First-principles data

When YSc2InN4 (space group P4mm) (-1.5% biaxial strain in the (001) plane) is calculated with PET-MAD-S 1.6 (machine-learned potential), the atomic volume is 12.4 A^3/atom.